Simulation summary

MgNiGe (space group Pnma), averaged over orientations, single crystal with fully diffuse surfaces / r2SCAN + a Boltzmann size-effect model (remark: not checked against measurements; its bulk resistivity comes from a calculation that missed its lab check) / resistivity of a 5 nm wide square wire at 295 K 53.7 μΩ cm / resistivity of a 10 nm wide square wire at 295 K 37.0 μΩ cm / resistivity of a 20 nm wide square wire at 295 K 28.4 μΩ cm / resistivity of a 50 nm wide square wire at 295 K 23.3 μΩ cm
Cu_3 on clean Si(100)-p(2×2) with buckled dimers, most stable isomer lying flat on the surface / r2SCAN+rVV10 / shortest Cu-Cu bond length in the cluster 2.40 Å / d_min to surface Si 2.28 Å / q_B(cluster) 0.05 e / Hirshfeld net spin population N↑ − N↓ of the cluster 0.0 Bohr magnetons / adhesion energy relative to the free cluster frozen in its supported geometry (positive = bound) 7.18 eV
reaction Mo(C6H6)* + O* → Mo* + cyclo[CH(O)CHCHCHCHCH]* on Mo(321) / harmonic transition-state theory on optB88-vdW//rev-vdW-DF2 (remark: the same calculation in rev-vdW-DF2 missed its lab check on barriers; the barrier may be far too high, as the path may not begin at the reactant's lowest pose; only an estimate, as no saddle converged) / 200 °C forward rate constant per site at unit coverages, log10(k/s⁻¹) -12.6 / 300 °C forward rate constant per site at unit coverages, log10(k/s⁻¹) -8.0 / 400 °C forward rate constant per site at unit coverages, log10(k/s⁻¹) -4.8 / log10 of the reverse rate constant in s⁻¹ at 300 °C, per site at unit coverages 7.4
HfO2 (space group No. 29), fluorine interstitial defect, at the chemical-potential limit giving the lowest formation energy, Δμ(F) = -2.81 eV (elemental reference) / r2SCAN with HSE06 band edges (remark: a lower state may be missing; not checked against measurements) / formation energy E_f of the defect with charge +1 for a Fermi level at the top of the valence band 1.01 eV / formation energy E_f of the defect with charge 0 for a Fermi level at the top of the valence band 2.75 eV / formation energy E_f of the defect with charge -1 for a Fermi level at the top of the valence band 4.18 eV / defect formation energy at mid-gap 1.14 eV
gaseous InH3(PMe3), name: trihydrido(trimethylphosphine)indium / B2GP-PLYP-D3(BJ)//ωB97X-D3(BJ) (remark: not checked against measurements; the ion is at best metastable) / VDE of the anion (dissociated into weakly bound fragments) 1.38 eV
the gas-phase reaction ZnH(vinyl) → Zn + C2H4 / transition-state theory on PBE0-D3(BJ) (remark: not checked against measurements) / log10 of the first-order rate coefficient at the high-pressure limit, in s⁻¹, at 200 °C -19.8 / log10 of the first-order rate coefficient at the high-pressure limit, in s⁻¹, at 300 °C -13.9 / log10 of the first-order rate coefficient at the high-pressure limit, in s⁻¹, at 400 °C -9.7
I⁻ + CaI⁺ ion-pair channel of gas-phase CaI2 under electron impact / ωB97M-V//ωB97X-D3(BJ) (remark: not checked against measurements) / E_th (thermochemical, 0 K) 6.66 eV
gaseous Cu(NMe2)2⁻, singlet, anion of: bis(dimethylamido)copper / ωB97X-D3(BJ) / q_Hirshfeld(Cu) 0.23 e / q_Hirshfeld per NMe2 ligand -0.61 e
polar orthorhombic (Pca21) HfO2 with La on 6.25% of the cation sites, Y on 6.25% of the cation sites and compensating vacancies on 3.12% of the O sites, stress-free, one quasi-random Hf28La2Y2O62 cell / DFT (PBEsol) (remark: not checked against measurements) / bulk modulus (Voigt–Reuss–Hill average) 208 GPa / isotropic aggregate shear modulus, (G_V + G_R)/2 84 GPa
reaction WCl5(g) + 3/2 Si3H8(g) → WSi2(s) + 5/2 SiCl2(g) + 6 H2(g) / ωB97M-V with measured sublimation enthalpies and rev-vdW-DF2's formation energy of the solid (remark: this method missed its lab check) / 298 K reaction enthalpy -2.37 eV
amorphous InGaZnO4, O atom (bonded to 2 Ga and 1 Zn; 3.14 Å from the defect) at an O vacancy holding one H (charge +1; as H on metal; the missing O was bonded to 1 Ga and 2 Zn; nearest metals Zn at 1.8 Å, Zn at 2.6 Å, Ga at 3.5 Å, Zn at 3.6 Å and Zn at 3.6 Å) / LAK on r2SCAN geometries (remark: such values missed their lab check; a learned potential made the glass; includes a lasting rearrangement of the glass) / electric quadrupole coupling constant C_Q of the O-17 nucleus 4.31 MHz
an O vacancy with added H near the interface of amorphous SiO2 on amorphous InGaZnO4 (model 2), 3.4 Å into the amorphous InGaZnO4 from interface 2 / HISS (remark: one site in one model; includes a wider rearrangement of the stack; a lower structure may be missing; the passivant doesn't stay bonded at the defect; its depth differs with its charge; not checked against measurements) / passivation energy with respect to molecular H2 for E_F at midgap of amorphous InGaZnO4 (exothermic < 0) -2.08 eV
clean Si(001)-2x1, Sb top layer, neutral Sn atom on Si's site, 2.36 nm² supercell / ωB97M-V//r2SCAN+rVV10 (remark: r2SCAN+rVV10 missed its lab check; includes a rearrangement of the surface) / third-layer segregation energy under a dimer row, referenced to the ninth layer, negative if favourable 0.19 eV
aqueous conversion of [Ni(C2H7NO)(H2O)4]²⁺ (octahedral, triplet, ligand bound by 1 alcohol OH and 1 amine N, protonated at coordinated alcohol O) to [Ni(C2H7NO)(H2O)5]²⁺ (octahedral, triplet, ligand bound by 1 amine N, protonated at alcohol O), balanced by liquid water; ligand, in any protonation state: ethanolamine / r2SCAN-D4/SMD//B3LYP-D4 with no outer waters (remark: not checked against measurements) / ΔG° at 25 °C 16.0 kJ mol⁻¹
gas-phase reaction Al(C2H5)2(MeCp) → AlH(C2H5)(MeCp) + C2H4 / transition-state theory on ωB97M(2)//PBE0-D3(BJ) with Lindemann falloff (remark: the same calculation in ωB97M-V missed its lab check on main-group rates) / log10 of the rate coefficient in s⁻¹ at 300 °C with N2 as bath gas at 100 Pa -2.4
SrPtSi (space group No. 198), crystal structure from r2SCAN / DFT (PBEsol) / product of bulk resistivity and electron mean free path, ρ₀λ, for constant mean free path 40.4 ×10⁻¹⁶ Ω m²
corundum (Al2O3), silver substitutional on aluminum, q = -2, Ag displaced from the lattice site, without electron-phonon scattering, isotropic average / HSE06 (partly with r2SCAN force constants) + T-matrix and Boltzmann transport (remark: the same calculation in r2SCAN missed its lab check on dopants that give free carriers; the defect's scattering is probably a little low; may not be converged in the phonon mesh) / defect density required to reduce the lattice thermal conductivity by 10% at 300 K 1.5e+19 cm⁻³ / defect density required to reduce the lattice thermal conductivity by 50% at 300 K 2.5e+20 cm⁻³
amorphous In-Ga-Zn oxide (In:Ga:Zn = 3:2:1), O atom (bonded to 2 In, 1 Ga and 1 Zn at 1.86 to 2.23 Å), defect-free, quenched sample 1 / LAK on r2SCAN geometries (remark: such values missed their lab check; a learned potential made the glass) / electric quadrupole coupling constant C_Q of the O-17 nucleus -1.39 MHz
gas-phase dissociative ionization e⁻ + Ir(allyl)(CO)3 → Ir(CO)3⁺ + allyl + 2 e⁻ / ωB97M-V//ωB97X-D3(BJ) (remark: not checked against measurements) / E_th (thermochemical, 0 K) 10.44 eV
isolated GaN(110) slab of 10 cation planes built from the B1 (Fm-3m) phase, uncovered surfaces / r2SCAN+rVV10 (remark: not checked against measurements; it may have no barrier to the lower form; only metastable) / mean cation q_Bader (cation layer 1 from the surface, two-face average) 1.43 e / mean cation q_Bader (cation layer 2 from the surface, two-face average) 1.71 e / mean cation q_Bader (cation layer 3 from the surface, two-face average) 1.73 e / mean cation q_Bader (cation layer 4 from the surface, two-face average) 1.73 e / mean cation q_Bader (cation layer 5 from the surface, two-face average) 1.73 e
(0001) surface of α-quartz (SiO2) with 9.7 geminal silanol groups per nm², Al atom (bonded to O and 2 C, and to O of the surface) of intact adsorbed AlMe2(OiPr), surface concentration Γ = 0.70 nm⁻² / HSE06 ΔSCF on r2SCAN+rVV10 geometries (remark: not checked against measurements) / ΔBE(Al 2p3/2) vs. Al bonded to O and 2 C in AlMe2(OiPr) gas -0.93 eV
BH⁺ formation from gas-phase BHI (e⁻ + BHI → BH⁺ + I + 2e⁻) / B2GP-PLYP-D3(BJ)//ωB97X-D3(BJ) (remark: not checked against measurements) / E_th (thermochemical, 0 K) 12.41 eV
NiAl (space group No. 221), gallium substitutional on nickel / optB86b-vdW on r2SCAN geometries (remark: not checked against measurements) / dissolution energy of Ga with elemental bulk Ga and Ni as reference states 1.83 eV
gaseous TaF3Cl2⁻, doublet, anion of: dichlorotrifluorotantalum / ωB97X-D3(BJ) / F-Ta-F bond angle (min.) 104 degrees / largest F–Ta–F bond angle 128 degrees
amorphous In-Ga-Zn-O (In:Ga:Zn = 1:3:6), O atom (of those within 4 Å) whose 1s level changes most at an O vacancy (charge 0) / r2SCAN with a full core hole (remark: such values missed their lab check; a learned potential made the glass; some sites may ionize in a larger cell; some sites include a lasting rearrangement of the glass) / site-averaged oxygen K-edge X-ray absorption centroid shift (17 sites, each referenced to the same atom without the defect) -0.03 eV / O K-edge XAS center-of-mass shift relative to the same atom with no defect (bottom of the range over 17 sites) -0.24 eV / change in centroid energy of an atom's O K-edge absorption on introducing the defect, highest of 17 sites 0.25 eV / spread (1 s.d.) of the shift in the centre of gravity of the O K-edge absorption among 17 sites 0.14 eV / O K-edge absorption centroid shift relative to the same atom without the defect, averaged over the 3 sites coordinated by 2 Ga and 1 Zn -0.01 eV / O K-edge absorption centroid shift relative to the same atom without the defect, averaged over the 6 sites coordinated by 1 Ga and 3 Zn -0.05 eV
gas-phase reaction AsH2Cl → AsH + HCl / transition-state theory on ωB97M(2)//PBE0-D3(BJ) (remark: not checked against measurements; the products need a change of spin) / log10 of the first-order rate coefficient at the high-pressure limit, in s⁻¹, at 200 °C -12.5 / log10 of the first-order rate coefficient at the high-pressure limit, in s⁻¹, at 300 °C -7.9 / log10 of the first-order rate coefficient at the high-pressure limit, in s⁻¹, at 400 °C -4.6
gas-phase dissociative ionization e⁻ + Ru(EtCp)Me(CO)2 → RuMe(CO)2 + EtCp⁺ + 2 e⁻ / ωB97M-V//ωB97X-D3(BJ) (remark: not checked against measurements; a ground state's spin is unsure) / E_th (thermochemical, 0 K) 12.14 eV
otherwise clean Si(001)-2×1, reaction Cl* + H* → HCl(g) (recombinative desorption) at the two atoms of one dimer (Si-Cl and Ge-H), 2.36 nm² cell / r2SCAN+rVV10 (remark: this method missed its lab check on barriers; a lower path may exist; no saddle was found) / activation energy 2.49 eV
SnClBr3⁺ → Br⁺ + SnClBr2 in the gas phase / ωB97M-V//ωB97X-D3(BJ) (remark: not checked against measurements) / energy of dissociation at 0 K 4.23 eV
hexagonal BN, rhodium substitutional on boron / DD-RSH-CAM (remark: less sure for a partly filled d or f shell) / donor level (+/0) above E_v 1.83 eV / donor level (+/0) below E_c 4.90 eV / acceptor level (0/−) above E_v 4.45 eV / acceptor level (0/−) below E_c 2.28 eV / double acceptor level (−/2−) above E_v 5.38 eV / double acceptor level (−/2−) below E_c 1.35 eV
InF3(01-12), reaction InH2* + F* → In vacancy + InH2F(g) at a top In atom (originally bonded to 6 F), 1.17 nm² cell / ωB97M-V//r2SCAN+rVV10 (remark: not checked against measurements; a state may be metastable) / energy cost of releasing the etch product from the surface into the gas phase 3.16 eV
amorphous TiO2 with 4.1 OH/nm², tricarbonyl(trimethylenemethane)ruthenium adsorbed on a full inhibitor layer of pyridine (bound by pyridine + H* → C5H6N*; 1.4 per nm²), surface cell area 1.46 nm² / transition-state theory on optB88-vdW//r2SCAN+rVV10 (remark: not checked against measurements; one patch of a glass that a learned potential made; the reference layer relaxed to a lower form; with estimated vibrations) / Arrhenius E_des for intact molecular desorption at 250 °C 0.75 eV / common logarithm of k_des in s⁻¹ for the molecularly adsorbed species leaving intact at 150 °C 8.6 / common logarithm of k_des in s⁻¹ for the molecularly adsorbed species leaving intact at 250 °C 10.3 / common logarithm of k_des in s⁻¹ for the molecularly adsorbed species leaving intact at 350 °C 11.5